According to DFT-r2SCAN, the (11-20) facet of NiFeMn [P3m1] (6.1 Å film) (remark: doubtful: a missing or small moment may come from starting with too little spin, or none) has a work function of 4.47 eV. According to DFT-PBEsol, a (110) surface slab of InTe (about 13 Å thick, with Pb for the outermost In) has a work function of 4.05 eV. At the WC level, the (001) facet of Ti3CN2 [Immm] (13.5 Å film) shows a work function of 2.66 eV. At the DFT-PBE level, the (110) facet of CsCl-type CuSc (13.8 Å film) shows a work function of 3.55 eV. At the DFT-PBEsol level, the (10-10) surface of hexagonal Na3Bi [P63/mmc] (14.0 Å film) shows a work function of 3.16 eV. According to DFT-PBEsol, the (001) facet of B20 CoSi [P213] (6.6 Å film) has a work function of 4.65 eV. Experiment gives CoSi (P213) a work function of 4.87 eV (polycrystal). At the DFT-PBEsol level, the (010) facet of Al3CuNi2 [Cmmm] (12.3 Å film) shows a work function of 4.67 eV. At the DFT-PBE level, a sheet of HfZrV2S8 shows a work function of 5.88 eV. According to DFT-PBE, the (11-20) facet of Bi2NiPd [P-3m1] (8.4 Å film) has a work function of 4.17 eV. According to DFT-PBE, the (010) surface of HfZr2CN2 [Imm2] (4.6 Å film) has a work function of 2.48 eV. At the DFT-PBEsol level, a (110) surface slab of PtNi (about 12 Å thick ({100} on the underlying cubic axes)) shows a work function of 5.39 eV. According to DFT-PBE, the (001) facet of CrTa2Si6 [C222] (19.4 Å film) (remark: doubtful) has a work function of 4.02 eV. According to BLYP, the (100) facet of rutile WO2 (7.4 Å film) has a work function of 5.75 eV. Experimentally, WO2 (P21/c) has a work function of 4.95 eV. According to DFT-PBE, a (010) surface slab of NiPtGe2 (about 11 Å thick (on the ordered crystal's own axes), with Si for the outermost Ge) has a work function of 4.85 eV. According to optB88-vdW, the (100) facet of α-WSi2 (6.5 Å film) has a work function of 4.88 eV. As measured, WSi2 (I4/mmm) has a work function of 4.62 eV. According to DFT-r2SCAN, the (11-20) facet of BiIn2 [P-6m2] (13.6 Å film) has a work function of 3.89 eV. At the WC level, the (100) facet of TaTiSi2 [Immm] (7.1 Å film) shows a work function of 4.08 eV. At the r²SCAN+SOC level, the (110) facet of W2Ti [C2/m] (7.8 Å film) shows a work function of 3.90 eV. According to DFT-PBE, a (0001) surface slab of InTi3 (about 7 Å thick) has a work function of 4.18 eV. According to DFT-PBEsol, the (001) facet of eta-Sn4Au [Ccce] (6.5 Å film) has a work function of 4.10 eV. According to DFT-PBEsol, the (010) surface of MnP-type PdGe [Pnma] (7.1 Å film) has a work function of 4.53 eV. At the DFT-PBEsol level, the (010) facet of NbTaAsP [Imm2] (5.1 Å film) shows a work function of 4.49 eV. According to DFT-PBE, the (110) facet of IrRu [P4/mmm] (11.4 Å film) has a work function of 5.24 eV. At the DFT-PBEsol level, the (101) facet of CuO [P42/mmc] (5.1 Å film) shows a work function of 5.62 eV. As measured, CuO (tenorite, C2/c) has a work function of 5.3 eV. At the rev-vdW-DF2 level, a nanosheet of MnPSe3 [C2/m] (1 layer) shows a work function of 5.03 eV. At the DFT-PBE level, the (001) surface of rock-salt TiN [Fm-3m] (4.2 Å film) shows a work function of 2.62 eV. In the lab, TiN (Fm-3m) shows a work function of 3.74 eV (approximate value). According to DFT-PBE, the (010) surface of WGeSi [Cmcm] (8.1 Å film) has a work function of 4.32 eV. According to DFT-PBE, the (11-20) facet of Si2CGe [P3m1] (8.5 Å film) has a work function of 4.32 eV. According to DFT-PBE, the (10-10) surface of TiPdGe [P-62m] (13.2 Å film) has a work function of 4.29 eV. According to r²SCAN+rVV10, a nanosheet of MoNbSe4 [Cm] (1 layer) has a work function of 5.67 eV. At the DFT-PBE level, a neutral B vacancy in a sheet of BP (32-atom cell) shows a work function of 5.30 eV. According to r²SCAN+D3(BJ), the (11-20) facet of delta′-NbN (7.5 Å film) has a work function of 3.90 eV. Measurements on NbN (phase not stated) find a work function of 3.92 eV.